Calculated properties

We ran DFT (PBEsol) on monoclinic Co2 Ir1 Ni3 W2 (space group Pm, monoclinic) and found that its electronic density of states near the Fermi level (within about 0.4 eV) is 0.826 states/eV per atom and its mixing energy relative to WIr2Co and WNi2Co in the Ama2 structure is 2.651 meV per atom.
When Bi substituting for Nb in Nb3Te4 (space group P63/m) (1 in 12) is calculated with HSE06 hybrid DFT, the electronic density of states near the Fermi level (within about 0.4 eV) is 0.292 states/eV per atom.
We ran HSE06 hybrid DFT on a neutral Cu vacancy (V(Cu)) (4-fold site) in tetragonal Al2 Ca1 Cu2 (space group I4/mmm, tetragonal) (30-atom host supercell) and found that its electronic density of states near the Fermi level (within about 0.4 eV) is 0.381 states/eV per atom.
When rhombohedral Co1 Ga4 Ir2 (space group R-3m, rhombohedral) is calculated with DFT (PBEsol), the electronic density of states near the Fermi level (within about 0.4 eV) is 0.569 states/eV per atom.
We ran r²SCAN-L on tetragonal Sb1 Sc5 Sn2 (space group I4/mcm, tetragonal) (remark: doubtful: the average over energy may be far from the value at the Fermi level itself, and can even change the other way) and found that its electronic density of states near the Fermi level (within about 0.4 eV) is 1.131 states/eV per atom.
When monoclinic Mo1 Se4 Ta1 (space group Cm, monoclinic) is calculated with BEEF-vdW, the electronic density of states near the Fermi level (within about 0.4 eV) is 0.319 states/eV per atom.
We ran r²SCAN+SOC on a neutral Ir vacancy (V(Ir)) in tetragonal Ag1 Ir1 Ru6 (space group P4/mmm, tetragonal) (32-atom host supercell) and found that its electronic density of states near the Fermi level (within about 0.4 eV) is 1.293 states/eV per atom.
When In on the Ge site (In(Ge)) (3-fold site) in monoclinic Ca3 Ge4 Pt2 Rh2 (space group C2/m, monoclinic) (1 out of 12) is calculated with HSE06 hybrid DFT, the electronic density of states near the Fermi level (within about 0.4 eV) is 0.317 states/eV per atom.
We ran r²SCAN+D3(BJ)-ATM on Bi on the S site (Bi(S)) (site 2 of 3) in monoclinic Nb2 Pd1 S6 (space group C2/m, monoclinic) (1 out of 18) and found that its electronic density of states near the Fermi level (within about 0.4 eV) is 0.248 states/eV per atom.
When Be substituting for Al (next to 3 C) in Al8C3N4 (space group R-3m) (1 in 24) is calculated with DFT (PBEsol), the electronic density of states near the Fermi level (within about 0.4 eV) is 0.121 states/eV per atom.
When a neutral N vacancy (site 2 of 4) in ZrTi2N3 (space group P-3m1) (48-atom cell) is calculated with DFT (PBEsol), the electronic density of states near the Fermi level (within about 0.4 eV) is 0.382 states/eV per atom.
We ran HSE06 hybrid DFT on Zn on the Si site (Zn(Si)) (site 2 of 4) in monoclinic Ni1 Pd3 Si4 (space group Pm, monoclinic) (1 out of 16) and found that its electronic density of states near the Fermi level (within about 0.4 eV) is 0.204 states/eV per atom.
When a neutral Co vacancy (V(Co)) (next to 4 Co and 8 Ni) in orthorhombic Co1 Ni1 (space group Pmmn, orthorhombic) (24-atom host supercell) is calculated with rMS-RPBEl, the electronic density of states near the Fermi level (within about 0.4 eV) is 0.920 states/eV per atom, the spin polarization near EF is -66.62 %, the net spin magnetisation per cell is 27.98 Bohr magnetons and the maximum atom-resolved spin moment is 1.914 Bohr magnetons.
When hexagonal Ga1 La1 Pd1 (space group P-6m2, hexagonal) is calculated with r²SCAN+SOC, the electronic density of states near the Fermi level (within about 0.4 eV) is 0.720 states/eV per atom.
When hexagonal Al3 Pd1 Ta2 (space group P6_3/mmc, hexagonal) is calculated with HISS, the electronic density of states near the Fermi level (within about 0.4 eV) is 0.283 states/eV per atom.
We ran AM05 on a neutral Cu-on-W antisite (Cu(W)) (12-fold site) in orthorhombic Al4 Cu1 Ru1 W2 (space group Pmm2, orthorhombic) (32-atom host supercell) and found that its electronic density of states near the Fermi level (within about 0.4 eV) is 0.511 states/eV per atom.
When Pt on the Cu site (Pt(Cu)) in cubic Al1 Cu2 Ti1 (space group Fm-3m, cubic) (1 out of 16) is calculated with DFT (PBEsol), the electronic density of states near the Fermi level (within about 0.4 eV) is 0.442 states/eV per atom.
When Bi on the Si site (Bi(Si)) (next to 1 Ge, 4 Si and 5 W) in orthorhombic Ge1 Si5 W3 (space group Fmm2, orthorhombic) (1 out of 15) is calculated with r2SCAN meta-GGA, the electronic density of states near the Fermi level (within about 0.4 eV) is 0.158 states/eV per atom.
When Au on the Cu site (Au(Cu)) in cubic Cu4 Mg1 Y1 (space group F-43m, cubic) (1 out of 16) is calculated with HSE06 hybrid DFT, the electronic density of states near the Fermi level (within about 0.4 eV) is 0.342 states/eV per atom.
We ran SOGGA on Cu2TeS (space group P21) and found that its electronic density of states near the Fermi level (within about 0.4 eV) is 0.261 states/eV per atom.
When a neutral O interstitial (O(i)) in hexagonal Ge1 Hf4 N2 P1 (space group P-6m2, hexagonal) (32-atom host supercell) is calculated with HSE06 hybrid DFT, the electronic density of states near the Fermi level (within about 0.4 eV) is 0.256 states/eV per atom.
We ran r2SCAN meta-GGA on orthorhombic ordered Hf0.5Ti0.5Te2 (space group Imma, orthorhombic) and found that its electronic density of states near the Fermi level (within about 0.4 eV) is 0.340 states/eV per atom.
We ran r2SCAN meta-GGA on a neutral Al self-interstitial (Al(i)) in rhombohedral Al4 Co1 Pt2 (space group R-3m, rhombohedral) (28-atom host supercell) and found that its electronic density of states near the Fermi level (within about 0.4 eV) is 0.256 states/eV per atom, its spin polarization near EF is 26.70 %, its net spin magnetisation per cell is 2.748 Bohr magnetons and its maximum atom-resolved spin moment is 1.225 Bohr magnetons.
We ran BEEF-vdW on hexagonal Au15 Pt1 (space group P-6m2, hexagonal) and found that its electronic density of states near the Fermi level (within about 0.4 eV) is 0.319 states/eV per atom.